Calculated properties

Crystal & Space group & System & Theory & Isotropic surface stress f (tensile positive) [N/m] \\
\hline
YNi2Ge2 & I4/mmm & (101) surface, ending in half a plane of Y over Ni & r2SCAN & 0.9 \\
SrIr$_2$As$_2$ & I4/mmm & (101) facet, As termination above Ir & r2SCAN & -0.2 \\